Calculated properties

NbSiC₂ (#156) ((0001) in-plane biaxial strain of +1%) was studied in DFT (r2SCAN), where its strain perpendicular to the (0001) plane equals -0.647 %.